Computed values

Formula & Space group & Case & Theory & Remark & Surface energy [J/m²] \\
\hline
cubic FeIrRuSi (110) surface & F-43m & 8.3 Å film & r2SCAN+rVV10 & doubtful: it includes the strain energy of another functional's geometry & 2.39 \\
rhombohedral InSe$_2$Y (11-20) surface & R3m & 4.0 Å film & PBEsol & - & 0.51 \\
tetragonal Ag$_4$Au$_5$Ge (101) surface & P4/mmm & 11.4 Å film & PBEsol & - & 1.08 \\
orthorhombic N$_2$WY (001) surface & Pnma & 15.6 Å film & r2SCAN & - & 2.38 \\
LiP & P21/c & (010) surface, 9.8 Å film & PBEsol & - & 0.80 \\
tetragonal Al$_5$Cu$_4$Rh (110) surface & P4/m & 4.6 Å film & r2SCAN & - & 1.65 \\
tetragonal AuBaNiP (101) surface & P4/nmm & 11.0 Å film & PET-MAD-S 1.6 (machine-learned potential) & - & 0.71 \\
cubic H$_6$K$_2$Mn (110) surface & Fm-3m & 11.4 Å film & r2SCAN & - & 0.23 \\
monoclinic Al$_3$As$_5$In$_2$ (010) surface & Cm & 4.1 Å film & r2SCAN+rVV10 & - & 0.69 \\
rhombohedral AsBa$_2$GaPd$_6$ (11-20) surface & R-3m & 9.9 Å film & PET-MAD-S 1.6 (machine-learned potential) & - & 0.96 \\
Heusler TiCo2Al & Fm-3m & (110) surface, 8.1 Å film & r2SCAN & - & 2.55 \\
hexagonal Cu$_2$In$_3$Y$_3$ (10-10) surface & P-62m & 6.5 Å film & HSE06 & doubtful: it includes the strain energy of another functional's geometry & 1.37 \\
Au3Ag3In2 & P3m1 & (11-20) surface, 4.4 Å film & PBEsol & - & 0.89 \\
hexagonal Au$_2$Nb (10-10) surface & P6/mmm & 12.0 Å film & LDA & doubtful: it includes the strain energy of another functional's geometry & 2.41 \\
Hf3Nb2C3N2 & I4/mmm & (110) surface, 9.0 Å film & MACE-MPA-0 (machine-learned potential) & - & 1.73 \\
TiTaNbIr & F-43m & (110) surface, 11.2 Å film & HSE06 & doubtful: it includes the strain energy of another functional's geometry & 2.56 \\